Computed values

PBEsol run on otherwise unpassivated Si(001)-2×1 surface, band of the bend of SiH bonded to three Si (4 modes per cell) at the reacting site before the step H* + H* → H2(g) (at the two atoms of one dimer (Si-H and Si-H)), cell area 2.4 nm² finished: harmonic wavenumber (intensity-weighted mean) = 589 cm-1
r2SCAN+rVV10 run on alpha-cristobalite SiO2 (101) surface carrying 4.9 × 10¹⁴ single silanols/cm², band of the bend of OH bonded to Si (the lower in wavenumber of 2 such; one mode per cell) at the reacting site before the step O-H* + Hf(OMe)4 → O-Hf(OMe)3* + MeOH, cell area 1.6 nm² (remark: such values missed their lab check in r2SCAN+rVV10) finished: harmonic wavenumber = 903 cm-1, harmonic wavenumber with D in place of H = 659 cm-1
PBEsol run on hydroxylated monoclinic HfO2(-111), with 2.3 terminal OH and 2.3 bridging OH per nm², band of the umbrella of CH3 bonded to C (one mode per cell) at the reacting site after the step O-H* + ZnEt2 → O-ZnEt* + C2H6, 1.3 nm² cell (remark: such values missed their lab check in r2SCAN+rVV10; the product may have lower forms) finished: harmonic wavenumber = 1329 cm-1
r2SCAN+rVV10 run on β-Si3N4(0001) with 6.0 NH2/nm² and 6.0 NH/nm², loss peak (mostly the bend of NH bonded to two Si) in the infrared difference spectrum (after less before, reacting groups only, field normal to the surface, 20 cm-1 line width) of the step N-H* + Hf(NEtMe)4 → N-Hf(NEtMe)3* + HNEtMe, cell area 1.5 nm² (remark: such values missed their lab check in r2SCAN+rVV10; the product may have lower forms) finished: harmonic wavenumber = 1220 cm-1
PBEsol at r2SCAN's lattice run on α-Al2O3 [R-3c], C on O's site next to Ca on Al's site, charge +1, C1 symmetry, local vibrational mode: the 2nd highest of 2 (remark: its lab check passed, but had no case like this) finished: harmonic wavenumber (80-site cell, one k-point) = 933 cm-1
PBEsol run on a-InGaZnO4 surface at a coverage of 6.9 OH/nm², band of the bend of OH bonded to two Zn (the 2nd highest in wavenumber of 3 such; one mode per cell), cell area 1.2 nm² (remark: such values missed their lab check in r2SCAN+rVV10; one small patch, and a learned potential made the glass) finished: harmonic wavenumber = 687 cm-1
RPBE at r2SCAN's lattice run on zinc-blende SiGe [F-43m], vacancy of Si next to interstitial H, an ordered alloy, charge 0, Cs symmetry, local vibrational mode: the highest of 3, mainly a stretch of Ge-H finished: harmonic wavenumber (64-site cell, one k-point) = 1913 cm-1
RPBE at r2SCAN's lattice run on zincite (ZnO), H_{i}-H_{i} associate, charge 0, C3v symmetry, local vibrational mode: the 3rd highest of 3, mainly a rattling of the whole H2 molecule finished: harmonic wavenumber = 710 cm-1
ωB97X-D3(BJ) run on gaseous TaHCl⁺, triplet, cation of: chlorohydridotantalum finished: harmonic wavenumber (mode 1 of 3 in ascending order) = 441 cm-1, harmonic wavenumber (mode 2 of 3 in ascending order) = 514 cm-1, harmonic wavenumber (mode 3 of 3 in ascending order) = 2007 cm-1
RPBE at r2SCAN's lattice run on anatase TiO2 [#141], H_{i} defect, charge +1, Cs symmetry, local vibrational mode: the 2nd highest of 2, a bend or wag of H across its bond to O (remark: may lie within the host's longitudinal optical band) finished: harmonic wavenumber = 910 cm-1
rev-vdW-DF2 run on clean Si0.75Ge0.25(001)-2×1, band of the antisymmetric Si-H stretch of SiH3 bonded to Si (one mode per cell) at the reacting site after the step SiH4(g) → SiH3* + H* (at the two atoms of one dimer (bare Si and bare Si)), cell area 2.4 nm² (remark: the product may have lower forms) finished: harmonic wavenumber = 2146 cm-1
RPBE at r2SCAN's lattice run on wurtzite GaN, V_{Ga}-O_{N} associate, charge -2, Cs symmetry, local vibrational mode: the only one, in a phonon gap (remark: its lab check passed, but had no case like this) finished: harmonic wavenumber = 351 cm-1